Simulation summary

Within PBE, Sr2MnFeO6 (Fm-3m) is found to have a lattice parameter along the a axis of 7.714 angstrom, a density of 5.527 g/cm^3, an average distance from each atom to its closest neighbor of 2.086 angstrom, a d_min(Mn–first shell) of 1.932 angstrom and a maximum distance from Mn to its first-shell neighbors of 1.932 angstrom.